Simulation summary

SrScAgSeTe2 (Cmcm), neutral Ag-on-Se antisite, 36-atom cell, from the pure elements; GGA-PBEsol; formation energy 2.94 eV
BaCaGeS4 (P21/m), neutral Ge-on-Ca antisite, 56-atom cell, from the pure elements; WC (remark: doubtful: it includes the strain energy of another functional's geometry); formation energy 4.35 eV
Ba2H3I (P-3m1), neutral Ba vacancy, 24-atom cell, from the pure elements; optB88-vdW; formation energy 4.34 eV
SnSb3 (Pmm2), neutral Sb vacancy (next to 6 Sb), 32-atom cell, Sn-rich; r²SCAN (remark: doubtful); formation energy 1.26 eV
LaAg5 (F-43m), neutral Ag vacancy (6-fold site), 24-atom cell, La-rich; HSE (remark: doubtful: it includes the strain energy of another functional's geometry); formation energy 0.42 eV
TaW3S3Se5 (P3m1), neutral Ta-on-W antisite (next to 6 Se), 36-atom cell, from the pure elements; MACE-MPA-0 (machine-learned potential) (remark: doubtful: it includes the strain energy of another functional's geometry); formation energy -0.78 eV
HfIr2Zn (Fm-3m), neutral Ir monovacancy, 32-atom supercell, referenced to the pure elements; mBEEF (remark: doubtful: it includes the strain energy of another functional's geometry); formation energy 1.81 eV
MgNi2In (P4/mmm), neutral Ni monovacancy, 32-atom supercell, referenced to the pure elements; MACE-MPA-0 (machine-learned potential); formation energy 0.24 eV
Hf2TaNb3C6 (P-3m1), neutral Ta on the Hf site, 36-atom supercell, referenced to the pure elements; PET-OMat-S (machine-learned potential); formation energy 0.85 eV
Ca2Pd3Au (R-3m), neutral H interstitial defect, 24-atom supercell, referenced to the pure elements; vdW-DF2 (remark: doubtful: it includes the strain energy of another functional's geometry); formation energy 0.59 eV
Ca2TaPt3Si4 (P-4m2), neutral Si vacancy (site 2 of 3), 40-atom cell, from the pure elements; GGA-PBEsol; formation energy 1.68 eV
Pb3Zr2TiO9 (Amm2), neutral Pb monovacancy (site 2 of 2), 30-atom supercell, referenced to the pure elements; AM05 (remark: doubtful: it includes the strain energy of another functional's geometry); formation energy 4.39 eV
La2Cu3Si (P6_3/mmc), neutral Si monovacancy, 36-atom supercell, referenced to the pure elements; r²SCAN+SOC (remark: doubtful: it includes the strain energy of another functional's geometry); formation energy 2.66 eV
Sr2OsH6 (Fm-3m), neutral Sr vacancy, 72-atom cell, from the pure elements; PET-OMat-S (machine-learned potential); formation energy 2.82 eV
BaSrAgSb (F-43m), neutral Ag-on-Sr antisite, 32-atom cell, from the pure elements; PBEsol+D3(BJ) (remark: doubtful: it includes the strain energy of another functional's geometry); formation energy 3.03 eV
Sc2AsSe (P4/mmm), neutral Ar interstitial, 32-atom cell, from the pure elements; r²SCAN; formation energy 7.92 eV